unsupported 2-cation-layer Hf0.5Zr0.5O2 (211) slab cleaved from the antipolar Pbca phase, orientation given in the axes of a 10.0 × 5.2 × 5.1 Å cell, Hf planes alternating with Zr planes, both faces clean by r2SCAN+rVV10 (remark: not checked against measurements; it may have no barrier to the lower form; only metastable) -> average bond length d_avg of O coordinated to 2 metal atoms at the surface with higher E_vac 2.00 Å, average Bader charge of O bonded to 2 cations at the surface with the higher vacuum level -1.27 e, average bond length d_avg of O coordinated to 3 metal atoms at the surface with higher E_vac 2.16 Å, average Bader charge of O bonded to 3 cations at the surface with the higher vacuum level -1.33 e, average bond length d_avg of O coordinated to 4 metal atoms at the surface with higher E_vac 2.19 Å, average Bader charge of O bonded to 4 cations at the surface with the higher vacuum level -1.34 e
a free-standing (011) film of 8 cation layers cut from polar orthorhombic (Pca21) HfO2, polar axis c, at +1.5% biaxial strain, with 1 × (OH⁻ added on the positive face and H⁺ added on the negative face) per 38 Å² cell by r2SCAN+rVV10 (remark: not checked against measurements) -> avg. O bond length (O CN = 2, negative polar face) 2.06 Å, mean atoms-in-molecules (AIM) charge per O atom bonded to 2 cations at the negative (P−) polar face -1.32 e, avg. O bond length (O CN = 3, negative polar face) 2.12 Å, mean atoms-in-molecules (AIM) charge per O atom bonded to 3 cations at the negative (P−) polar face -1.32 e, mean metal–OH distance for OH bonded to 2 metal atoms at the negative polar face 2.20 Å, ⟨q_Bader⟩ for OH coordinated by 2 cations on the negative polar face -0.71 e
free-standing (101) slab of polar orthorhombic (Pca21) ZrO2 with 8 cation layers, unpassivated film, in-plane lattice biaxially strained by +3%, c is the polar axis by r2SCAN+rVV10 (remark: not checked against measurements; it may have no barrier to the lower form; only metastable) -> avg. O bond length (O CN = 2, negative polar face) 1.99 Å, mean atoms-in-molecules (AIM) charge per O atom bonded to 2 cations at the negative (P−) polar face -1.25 e, avg. O bond length (O CN = 3, negative polar face) 2.17 Å, mean atoms-in-molecules (AIM) charge per O atom bonded to 3 cations at the negative (P−) polar face -1.35 e